LiIrGaAl [F-43m], (111) surface / r²SCAN (remark: on the first side of (111), next to Al and Ir) / H₂ dissociation barrier starting from the gas-phase molecule at the r2SCAN level: 0.46 eV / kinetic barrier to dissociation of surface-bound H₂ with the r2SCAN meta-GGA: 0.54 eV / transition-state (TS) energy for H₂ splitting at the r2SCAN level: 0.46 eV
Ni₂Cu₄InSb (112) [#115] / r²SCAN (remark: on (112), nearest to Ni) / H₂ dissociation barrier starting from the gas-phase molecule at the r2SCAN level: 0.12 eV
OsSbSe (100) [#14] / the study of a molecule's splitting in DFT (r2SCAN, on a path from the gas that only a learned potential relaxed) (remark: on (100)) / H₂ dissociation barrier starting from the gas-phase molecule at the r2SCAN level: 0 eV
LaZnSbO [P4/nmm], (102) surface / r²SCAN (remark: on (102), next to La and O) / H₂ dissociation barrier starting from the gas-phase molecule at the r2SCAN level: 0.67 eV / kinetic barrier to dissociation of surface-bound H₂ with the r2SCAN meta-GGA: 0.76 eV / transition-state (TS) energy for H₂ splitting at the r2SCAN level: 0.67 eV / r2SCAN dissociative adsorption energy of H₂ (adjacent fragments): 0.55 eV